DFT results

At the ωB97X-D3(BJ) level, gaseous ReOCl3⁻ (doublet, anion of: trichlorooxorhenium) shows a zero-point vibrational energy (ZPVE) of 0.167 eV, a harmonic wavenumber of the lowest-frequency vibration of 57 1/cm and a maximum harmonic vibrational wavenumber of 1032 1/cm.
According to ωB97X-D3(BJ), gaseous CF3CF=CH2⁺ (doublet, cation of: 2,3,3,3-tetrafluoropropene) has a zero-point vibrational energy (ZPVE) of 1.328 eV.
According to ωB97X-D3(BJ), gaseous MoHCl3⁺ (doublet, cation of: trichlorohydridomolybdenum) has a zero-point vibrational energy (ZPVE) of 0.305 eV, a harmonic wavenumber of the lowest-frequency vibration of 58 1/cm and a maximum harmonic vibrational wavenumber of 2119 1/cm.
According to ωB97X-D3(BJ), gaseous RuMeF3 (name: trifluoro(methyl)ruthenium) (remark: a ground state's spin is unsure) has a zero-point vibrational energy (ZPVE) of 1.166 eV, a harmonic wavenumber of the lowest-frequency vibration of 66 1/cm and a maximum harmonic vibrational wavenumber of 3206 1/cm.
At the ωB97X-D3(BJ) level, gaseous CoCp(CNMe)⁺ (quartet, cation of: (cyclopentadienyl)(methyl isocyanide)cobalt) shows a zero-point vibrational energy (ZPVE) of 3.617 eV.
At the ωB97X-D3(BJ) level, gaseous Ga(O2CH)⁺ (doublet, cation of: (formato)gallium) shows a zero-point vibrational energy (ZPVE) of 0.642 eV, a harmonic wavenumber of the lowest-frequency vibration of 347 1/cm and a maximum harmonic vibrational wavenumber of 3155 1/cm.
At the ωB97X-D3(BJ) level, gaseous TeCl(SMe)⁺ (doublet, cation of: chloro(methanethiolato)tellurium) shows a zero-point vibrational energy (ZPVE) of 1.109 eV, a harmonic wavenumber of the lowest-frequency vibration of 29 1/cm and a maximum harmonic vibrational wavenumber of 3210 1/cm.
At the ωB97X-D3(BJ) level, gaseous SiCl3I⁻ (doublet, anion of: trichloroiodosilane) shows a zero-point vibrational energy (ZPVE) of 0.137 eV, a harmonic wavenumber of the lowest-frequency vibration of 70 1/cm and a maximum harmonic vibrational wavenumber of 500 1/cm.
According to ωB97X-D3(BJ), gaseous HfO(OH) (name: hydroxooxohafnium) has a zero-point vibrational energy (ZPVE) of 0.419 eV.
At the ωB97X-D3(BJ) level, gaseous O2 (name: oxygen) shows a zero-point vibrational energy (ZPVE) of 0.107 eV and an ω_e of 1719 1/cm.
At the ωB97X-D3(BJ) level, gaseous TiCpMe3⁻ (doublet, anion of: (cyclopentadienyl)trimethyltitanium) shows a zero-point vibrational energy (ZPVE) of 5.058 eV.
According to ωB97X-D3(BJ), gaseous InH2(SiMe3)⁻ (doublet, anion of: dihydrido(trimethylsilyl)indium) has a zero-point vibrational energy (ZPVE) of 3.304 eV.
At the ωB97X-D3(BJ) level, gaseous ClF3 (name: chlorine trifluoride) shows a zero-point vibrational energy (ZPVE) of 0.201 eV.
According to ωB97X-D3(BJ), gaseous As4⁺ (doublet, cation of: tetraarsenic) has a zero-point vibrational energy (ZPVE) of 0.098 eV.
At the ωB97X-D3(BJ) level, gaseous HfCp(OMe)2⁺ (singlet, cation of: (cyclopentadienyl)dimethoxohafnium) shows a zero-point vibrational energy (ZPVE) of 4.602 eV.
At the ωB97X-D3(BJ) level, gaseous LaCl2(SMe)⁻ (doublet, anion of: dichloro(methanethiolato)lanthanum) shows a zero-point vibrational energy (ZPVE) of 1.094 eV, a harmonic wavenumber of the lowest-frequency vibration of 38 1/cm and a maximum harmonic vibrational wavenumber of 3147 1/cm.